DFT results

[r²SCAN] intermetallic TiNiCuIn (#216), (110) surface plane, terminated by TiNiCuIn over TiNiCuIn: specific surface energy = 1.68 J m-2
[r²SCAN] Ba₂LaAg₅S₆ (barium lanthanum silver sulfide) (#12), (101̄) surface plane, terminated by Ag over AgS: specific surface energy = 0.49 J m-2
[r²SCAN] intermetallic PdAuBi₂ (#164), (101̄0) surface plane, terminated by Bi over PdAu: specific surface energy = 0.57 J m-2
[r2SCAN+rVV10] CdBeTe₂ (cadmium beryllium telluride) (#26), (010) surface plane, terminated by Cd over Te: specific surface energy = 0.45 J m-2
[r²SCAN] intermetallic TiW₃ (#225), (110) surface plane, terminated by TiW₃ over TiW₃: specific surface energy = 3.04 J m-2
[r²SCAN] UIrSi₃ (uranium iridium silicide) (#107), (100) surface plane, terminated by UIrSi₃ over UIrSi₃: specific surface energy = 1.43 J m-2
[r²SCAN] Cr₅Se₈ (chromium selenide) (#12), (201̄) surface plane, terminated by a half layer of Cr over 3 Se: specific surface energy = 0.48 J m-2
[r²SCAN] Ba2TbNbO6 (I4/m), (100) surface, ending in O over O and Ba2TbNbO2: specific surface energy = 1.14 J m-2
[r²SCAN] wurtzite GaP, (101̄0) surface plane, terminated by GaP over GaP: specific surface energy = 0.78 J m-2; vs measured: GaP (zinc-blende, F-43m): surface energy 1.9 J/m² ((110) face)
[r2SCAN+U] CsCoCl₃·2H₂O (#54), (001) surface plane, terminated by 2 H over 2 Cl: specific surface energy = 0.15 J m-2
[r²SCAN] Mg2C3 (Pnnm), (011) surface, ending in Mg over C: specific surface energy = 0.89 J m-2
[r²SCAN] Ag2PdO2 (Immm), (001) surface, ending in AgO over Pd: specific surface energy = 0.46 J m-2